DFT results

crystal & symmetry & system & method & remark & result & expt. \\
\hline
LaLu2NbO7 & Cmcm & - & SevenNet-0 (machine-learned potential) & - & shear modulus (VRH average) 72.11 GPa; Young's modulus (Voigt–Reuss–Hill average) 183.1 GPa; maximum zone-centre vibrational frequency of the computational cell 806.7 cm^-1; Voigt-Reuss-Hill Poisson ratio ν$_{VRH}$ 0.269; longitudinal wave velocity of the polycrystalline aggregate 5.410 km/s; v$_t$ (polycrystal) 3.040 km/s & - \\
Ir$_2$Zr & I4$_1$/amd, no. 141 & Ta incorporated on the Zr sublattice, 1 out of 8 & hybrid DFT (HSE06) & - & density of states within about 0.4 eV of the Fermi energy 0.401 states/eV per atom & - \\
MoReSe$_6$Ta & - & Br incorporated on the Se sublattice (next to 1 Mo and 2 Re) in a sheet, 1 out of 18 & hybrid DFT (HSE06) & - & a-axis lattice constant 3.336 Å; b-axis lattice constant 17.16 Å; distance between the outermost atomic planes 3.352 Å; average distance from the dopant site to its 3 nearest neighbors 2.582 Å; areal strain based on area per atom 0.911 % & - \\
BrMo$_3$S$_3$ & R$\bar{3}$, no. 148 & neutral Mo vacancy, cell size N$_{atoms}$ = 28 & DFT (r2SCAN) & - & density of states within about 0.4 eV of the Fermi energy 0.405 states/eV per atom & - \\
CrLa$_2$O$_6$Zn (11$\bar{2}$0) & R$\bar{3}$, no. 148 & 11.1 Å thick film & DFT (r2SCAN) & - & largest on-site spin moment 2.477 μ_B & - \\
PSb$_3$Zr$_5$ & P6$_3$/mcm, no. 193 & neutral Sb-on-Zr antisite (17-fold site), 36-atom supercell, referenced to the pure elements & DFT (r2SCAN) & - & formation energy 3.95 eV & - \\
CCaFe (1 0 0) & P4/nmm, no. 129 & 12.0 Å thick film & DFT (r2SCAN) & - & mean nearest-neighbor separation 2.187 Å; geometric slab thickness excluding atomic radii 10.36 Å; minimum interatomic distance 1.818 Å & - \\
InPt$_2$S$_3$ & P$\bar{3}$m1, no. 164 & - & HLE17 & - & density of states within about 0.4 eV of the Fermi energy 0.347 states/eV per atom & - \\
Ge$_3$Pt$_4$Se$_4$Sn & P1, no. 1 & - & PET-OMat-S (machine-learned potential) & - & bulk modulus K 109 GPa & - \\
AgBaO$_6$SbSr & I$\bar{4}$, no. 82 & - & DFT (LDA) & doubtful: the cell and its end members may not have kept one structure & Ba$_2$AgSbO$_6$–Sr$_2$AgSbO$_6$ mixing energy (I4/m endmembers as reference) 3.634 meV atom⁻¹ & - \\
Bi$_3$Pd$_{12}$Zr & P4/mmm, no. 123 & neutral Kr interstitial, 32-atom supercell, referenced to the pure elements & PET-OMat-S (machine-learned potential) & - & formation energy 5.12 eV & - \\
O$_4$WZn (0 0 1) & P2$_1$/c, no. 14 & 5.1 Å thick film & r2SCAN+rVV10 & - & surface energy σ 1.03 J m-2 & - \\
Cu3Au-type Ir$_3$V & - & - & PBEsol+DMFT & - & maximum dynamically screened moment of a d shell in the paramagnetic state 0.134 μ_B; largest instantaneous d-shell moment m$_{inst}$ 1.816 μ_B & - \\
Ag$_2$LaZn (11$\bar{2}$0) & R$\bar{3}$m, no. 166 & 4.6 Å thick film & hybrid DFT (HSE06) & doubtful: it includes the strain energy of another functional's geometry & surface energy σ 0.84 J m-2 & - \\
Ag$_2$MnSbSe$_4$ & Pmn2$_1$, no. 31 & neutral Ag vacancy, cell size N$_{atoms}$ = 32 & DFT (r2SCAN) & - & density of states within about 0.4 eV of the Fermi energy 0.206 states/eV per atom; spin polarisation in the vicinity of the Fermi level 8.00 %; total magnetic moment per cell 17.11 μ_B; largest on-site spin moment 4.330 μ_B & - \\
Cl$_5$Cs$_2$HfI & I4mm, no. 107 & - & DFT (PBEsol) & doubtful & conduction-band effective mass 1.65 m_0 & - \\
YScNi2Zn & Imm2 & (010) surface, 10.4 Å film & DFT (r2SCAN) & - & surface energy σ 1.57 J m-2 & - \\
Ta$_3$W$_5$ (1 1 0) & P4/mmm, no. 123 & 11.3 Å thick film & HISS & - & E$_{vac}$ − E$_F$ 5.01 eV & - \\
Cu$_2$SbTi & P4/mmm, no. 123 & As incorporated on the Sb sublattice, 1 out of 8 & vdW-DF3-opt1 & doubtful: it includes the strain energy of another functional's geometry & energy of substitution -0.41 eV & - \\
RuZn$_6$ & Fm$\bar{3}$m, no. 225 & In incorporated on the Zn sublattice, 1 out of 24 & hybrid DFT (HSE06) & - & energy of substitution 0.65 eV & - \\
OSSb$_2$Se & C2/m, no. 12 & - & r2SCAN+D3(BJ) & doubtful: two programs disagree under rev-vdW-DF2 & calculated energy gap 1.19 eV & - \\
Mg2AuZn3 & R-3m & Cu substituting for Mg, 1 in 8 & r2SCAN+SOC & doubtful: it includes the strain energy of another functional's geometry & energy of substitution 0.75 eV & - \\
α-CaF$_2$ & - & O incorporated on the F sublattice, 6.25% O substitution & DFT (r2SCAN) & - & a-axis lattice constant 5.453 Å; average distance from the dopant site to its 4 nearest neighbors 2.385 Å; relative change in volume per atom 0.741 % & - \\
beta-Ba$_2$O$_4$Ti & - & - & hybrid DFT (HSE06) & - & calculated widest gap in the density of states around E$_F$ 5.760 eV; calculated gap between the highest occupied and lowest unoccupied levels 5.760 eV & - \\
Ti4Al5 & I4/mmm & neutral Al vacancy (next to 6 Al and 6 Ti), 27-atom cell & mBEEF & - & density of states within about 0.4 eV of the Fermi energy 0.731 states/eV per atom & - \\
CoO$_6$PbRu (11$\bar{2}$0) & P312, no. 149 & 7.6 Å thick film & DFT (r2SCAN) & doubtful & mean nearest-neighbor separation 1.846 Å; geometric slab thickness excluding atomic radii 7.753 Å; minimum interatomic distance 1.646 Å & - \\
Hf$_2$N$_3$Y$_2$ (0 0 1) & C2/m, no. 12 & 16.4 Å thick film & SevenNet-0 (machine-learned potential) & - & surface energy σ 0.93 J m-2 & - \\
BaP$_2$SrZn (1 1 0) & Cmc2$_1$, no. 36 & 8.2 Å thick film & hybrid DFT (HSE06) & - & calculated direct band gap 1.774 eV & - \\
Rh2Ni2AsP & P4mm & Bi substituting for As, 1 in 4 & MS1 & - & density of states within about 0.4 eV of the Fermi energy 0.233 states/eV per atom & - \\
SiTi$_5$ & R32, no. 155 & - & BEEF-vdW & doubtful: it includes the strain energy of another functional's geometry & E$_f$ -0.29 eV atom⁻¹ & - \\
SeZn (1 0 1) & P4$_2$/mnm, no. 136 & 10.4 Å thick film & rev-vdW-DF2 & - & ionization energy 5.90 eV & SeZn (F-43m): ionisation energy 6.82 eV (vacuum-cleaved surface) \\
AuCu$_5$Pt$_6$ (0 1 0) & Immm, no. 71 & 10.9 Å thick film & GAM & - & density of states within about 0.2 eV of the Fermi energy 0.862 states/eV per atom & - \\